{"compound": "H-terminated Si(001)-(2×1)", "system": "reaction Si2H6(g) + H* → Si2H5* + H2(g) (exchange with a surface group; the molecule's Si atom gives one of its own H atoms to the leaving group, and takes the surface's) at a surface Si atom, surface cell area 2.36 nm²", "method": "ωB97M-V//r2SCAN+rVV10", "remark": "not checked against measurements", "E_ads of the unreacted molecule (negative = bound) [eV]": -0.49, "reaction energy from separated reactants to separated products [eV]": -0.29, "pre-desorption reaction energy, from separated reactants to adsorbed products [eV]": -0.37, "desorption energy of the volatile product [eV]": 0.08}
{"compound": "aqueous oxidation of the Si-Si bond of SiH2(OH)-Si(GeH3)3 (a cluster model of SiGe) by peracetic acid", "system": "3 extra explicit H2O, [etchant] = 1 M, multistep oxidation pathway", "method": "ωB97M-V/C-PCM//B3LYP-D4", "remark": "this method missed its lab check; in ωB97M-V/SMD it lies below a neighboring minimum, so is no barrier from that side", "G(TS1) − ΣG(isolated reactants) at 25 °C (Si–O bond formation and 2 H transfers) [kJ/mol]": 85.7}